Simulation summary

- glaserite-type K1.5Na0.5SeO4: r2SCAN mean electron mass 0.56 m_e
- PtPdSi2(0 1 0) surface [No. 26], thickness t = 12.0 Å: PBEsol calculated band gap 0.00 eV